First-principles data

With LC-ωPBE-D3(BJ)/SMD//B3LYP-D4 with no outer waters and a literature proton hydration energy, we obtain for the redox pair [WO2F2(OH)(H2O)]⁻ (oxidized form) / [WOF2(OH)3]²⁻ (reduced form) in aqueous solution (remark: the same calculation in ωB97M-V/SMD missed its lab check; the method's mean absolute error on like measurements is 0.44 V) a standard electrode potential vs SHE of -1.08 V.

Calculations on the redox couple [VOF(OH)(H2O)3] + H⁺ + e⁻ ⇌ [VF(OH)2(H2O)3] (aq) with PBE0-D3(BJ)/SMD//B3LYP-D4 with 12 explicit outer waters (remark: the method's mean absolute error on like measurements is 0.19 V; a structure keeps a stray imaginary mode) yield a standard electrode potential vs SHE of 0.57 V.

Calculations on the [WF5(H2O)]/[WF5(H2O)]⁻ couple in aqueous solution with r2SCAN-D4/SMD//B3LYP-D4 with no outer waters and a literature proton hydration energy (remark: the same calculation in ωB97M-V/SMD missed its lab check; the method's mean absolute error on like measurements is 0.26 V) yield a standard electrode potential vs SHE of -0.43 V.

Calculations on the aqueous half-reaction [TiOCl(H2O)4]⁺ + e⁻ ⇌ [TiCl(OH)2(H2O)3] with PBE0-D3(BJ)/SMD//B3LYP-D4 with 12 explicit outer waters (remark: the method's mean absolute error on like measurements is 0.19 V) yield a standard electrode potential vs SHE of -0.37 V.

With r2SCAN-D4/SMD//B3LYP-D4 with 12 explicit outer waters, we obtain for the [TiF3(OH)(H2O)2]/[TiF3(OH)(H2O)2]⁻ couple in aqueous solution (remark: the method's mean absolute error on like measurements is 0.30 V) a standard electrode potential vs SHE of -0.78 V.

With PBE0-D3(BJ)/SMD//B3LYP-D4 with no outer waters and a literature proton hydration energy, we obtain for [VOCl2(H2O)3](aq) + e⁻ ⇌ [VCl2(OH)2(H2O)2]⁻(aq) (remark: the same calculation in ωB97M-V/SMD missed its lab check; the method's mean absolute error on like measurements is 0.38 V) a standard electrode potential vs SHE of -0.04 V.

Calculations on the aqueous half-reaction [Ru(NH3)4(H2O)2]⁴⁺ + e⁻ ⇌ [Ru(NH3)4(H2O)2]³⁺ with PBE0-D3(BJ)/SMD//B3LYP-D4 with 12 explicit outer waters (remark: the method's mean absolute error on like measurements is 0.19 V; a species often fell apart among outer waters) yield a standard electrode potential vs SHE of 1.88 V.

With ωB97M-V/SMD//B3LYP-D4 with 12 explicit outer waters, we obtain for the aqueous half-reaction [TiF3(OH)(H2O)2] + H⁺ + e⁻ ⇌ [TiF3(H2O)3] (remark: the method's mean absolute error on like measurements is 0.19 V) a standard electrode potential vs SHE of 0.27 V.

With ωB97M-V/C-PCM//B3LYP-D4 with no outer waters and a literature proton hydration energy, we obtain for the aqueous half-reaction [PtCl2(OH)2(H2O)2] + 2 e⁻ ⇌ [PtCl2(OH)2]²⁻ + 2 H2O (remark: the same calculation in ωB97M-V/SMD missed its lab check) a standard electrode potential vs SHE of 0.87 V.

Calculations on the aqueous half-reaction [Ce(H3SiO4)(H2O)7]³⁺ + e⁻ → [Ce(H3SiO4)(H2O)7]²⁺ (ligand, in any protonation state: silicate) with ωB97M-V/SMD//B3LYP-D4 with 12 explicit outer waters (remark: the method's mean absolute error on like measurements is 0.19 V) yield a standard electrode potential vs SHE of 1.89 V.

Calculations on the aqueous half-reaction [Ni(NH3)5(H2O)]³⁺ + e⁻ → [Ni(NH3)5(H2O)]²⁺ with ωB97M-V/C-PCM//B3LYP-D4 with no outer waters and a literature proton hydration energy (remark: the same calculation in ωB97M-V/SMD missed its lab check) yield a standard electrode potential vs SHE of 2.24 V.

Calculations on the aqueous half-reaction [Cu(C5H8NO2)(H2O)3]⁺ + e⁻ ⇌ [Cu(C5H8NO2)(H2O)] + 2 H2O (ligand, in any protonation state: L-prolinate) with r2SCAN-D4/SMD//B3LYP-D4 with 12 explicit outer waters (remark: the method's mean absolute error on like measurements is 0.30 V) yield a standard electrode potential vs SHE of -0.40 V.